## Co7Y3Si2 (R-3m)
r2SCAN + SOC results
magnetic anisotropy constant: -0.50 MJ/m³
magnetic anisotropy energy: -0.078 meV per magnetic atom

## AlCoTa (Cmcm)
r2SCAN + SOC results
magnetic anisotropy constant: 0.31 MJ/m³
magnetic anisotropy energy: 0.082 meV per magnetic atom

## TlCrO3 (Pnma)
r2SCAN + SOC results
magnetic anisotropy constant: 0.065 MJ/m³
magnetic anisotropy energy: 0.023 meV per magnetic atom

## Nb4FeRu5 (C2/m)
r2SCAN + SOC results
magnetic anisotropy constant: 0.21 MJ/m³
magnetic anisotropy energy: 0.20 meV per magnetic atom

## Fe2Al (C2/m)
r2SCAN + SOC results
magnetic anisotropy constant: 0.53 MJ/m³
magnetic anisotropy energy: 0.063 meV per magnetic atom
magnetic anisotropy field: 0.86 T
magnetic hardness parameter: 0.52
bound on the energy product: 490 kJ/m³

## CrRbTe2 (R3m)
r2SCAN + SOC results
magnetic anisotropy constant: 0.22 MJ/m³
magnetic anisotropy energy: 0.17 meV per magnetic atom
magnetic anisotropy field: 2.0 T
magnetic hardness parameter: 1.85
bound on the energy product: 16 kJ/m³

## Sn3VHf4 (I4/mcm)
r2SCAN + SOC results
magnetic anisotropy constant: 1.06 MJ/m³
magnetic anisotropy energy: 1.1 meV per magnetic atom

## AgNiSr2As2 (P-6m2)
r2SCAN + SOC results
magnetic anisotropy constant: 0.23 MJ/m³
magnetic anisotropy energy: 0.20 meV per magnetic atom

## Co2Ni (C2/m)
r2SCAN + SOC results
magnetic anisotropy constant: 0.76 MJ/m³
magnetic anisotropy energy: 0.050 meV per magnetic atom
magnetic anisotropy field: 1.2 T
magnetic hardness parameter: 0.61
bound on the energy product: 504 kJ/m³

## IrRuCoTa (Pmmm)
r2SCAN + SOC results
magnetic anisotropy constant: 0.10 MJ/m³
magnetic anisotropy energy: 0.035 meV per magnetic atom

## Co8Nb3Hf (R3m)
r2SCAN + SOC results
magnetic anisotropy constant: -0.34 MJ/m³
magnetic anisotropy energy: -0.042 meV per magnetic atom

## MnMo7 (R-3m)
r2SCAN + SOC results
magnetic anisotropy constant: -0.59 MJ/m³
magnetic anisotropy energy: -0.45 meV per magnetic atom

## CoRa3O5 (I4/mcm)
r2SCAN + SOC results
magnetic anisotropy constant: 0.92 MJ/m³
magnetic anisotropy energy: 0.96 meV per magnetic atom

## Bi2CoTi6 (P-62m)
r2SCAN + SOC results
magnetic anisotropy constant: 0.075 MJ/m³
magnetic anisotropy energy: 0.019 meV per magnetic atom

## FeLaN3 (C2/m)
r2SCAN + SOC results
magnetic anisotropy constant: 0.34 MJ/m³
magnetic anisotropy energy: 0.17 meV per magnetic atom

## CrSr3SbO7 (I4mm)
r2SCAN + SOC results
magnetic anisotropy constant: -0.014 MJ/m³
magnetic anisotropy energy: -0.014 meV per magnetic atom

## ScCu2GdO2Se2 (P4mm)
r2SCAN + SOC results
magnetic anisotropy constant: 0.16 MJ/m³
magnetic anisotropy energy: 0.13 meV per magnetic atom

## Rh3MnLa2Sb4 (P-4m2)
r2SCAN + SOC results
magnetic anisotropy constant: -0.17 MJ/m³
magnetic anisotropy energy: -0.24 meV per magnetic atom

## Pd8Ni2Fe (C2/m)
r2SCAN + SOC results
magnetic anisotropy constant: 0.35 MJ/m³
magnetic anisotropy energy: 0.11 meV per magnetic atom
magnetic anisotropy field: 1.5 T
magnetic hardness parameter: 1.12
bound on the energy product: 70 kJ/m³

## NbCrCa2O6 (P21/c)
r2SCAN + SOC results
magnetic anisotropy constant: 0.0030 MJ/m³
magnetic anisotropy energy: 0.0021 meV per magnetic atom

## Pt5Pd2Rh (Fmmm)
r2SCAN + SOC results
magnetic anisotropy constant: 5.00 MJ/m³
magnetic anisotropy energy: 3.8 meV per magnetic atom
magnetic anisotropy field: 31 T
magnetic hardness parameter: 6.23
bound on the energy product: 32 kJ/m³

## TiFeCoNi (Pmmm)
r2SCAN + SOC results
magnetic anisotropy constant: 0.25 MJ/m³
magnetic anisotropy energy: 0.037 meV per magnetic atom
magnetic anisotropy field: 0.91 T
magnetic hardness parameter: 0.81
bound on the energy product: 96 kJ/m³

## NiCo2Ti3 (P4/mmm)
r2SCAN + SOC results
magnetic anisotropy constant: -0.10 MJ/m³
magnetic anisotropy energy: -0.025 meV per magnetic atom

## MnNiAs (P-62m)
r2SCAN + SOC results
magnetic anisotropy constant: 0.27 MJ/m³
magnetic anisotropy energy: 0.069 meV per magnetic atom

## CoMnN2 (I-42d)
r2SCAN + SOC results
magnetic anisotropy constant: 0.42 MJ/m³
magnetic anisotropy energy: 0.053 meV per magnetic atom

## YCoRh (Imma)
r2SCAN + SOC results
magnetic anisotropy constant: 0.082 MJ/m³
magnetic anisotropy energy: 0.026 meV per magnetic atom
magnetic anisotropy field: 0.50 T
magnetic hardness parameter: 0.78
bound on the energy product: 34 kJ/m³

## V2MgO4 (P-1)
r2SCAN + SOC results
magnetic anisotropy constant: 0.21 MJ/m³
magnetic anisotropy energy: 0.049 meV per magnetic atom

## PtRhCr (I4mm)
r2SCAN + SOC results
magnetic anisotropy constant: 1.82 MJ/m³
magnetic anisotropy energy: 0.48 meV per magnetic atom

## Fe4WNb (P-3m1)
r2SCAN + SOC results
magnetic anisotropy constant: -2.62 MJ/m³
magnetic anisotropy energy: -0.33 meV per magnetic atom

## FeNbGe (P-62m)
r2SCAN + SOC results
magnetic anisotropy constant: 0.12 MJ/m³
magnetic anisotropy energy: 0.034 meV per magnetic atom

## Ti3Mn3S8 (R-3m)
r2SCAN + SOC results
magnetic anisotropy constant: 0.063 MJ/m³
magnetic anisotropy energy: 0.018 meV per magnetic atom

## ZnAu6Cr (P4/mmm)
r2SCAN + SOC results
magnetic anisotropy constant: 0.51 MJ/m³
magnetic anisotropy energy: 0.43 meV per magnetic atom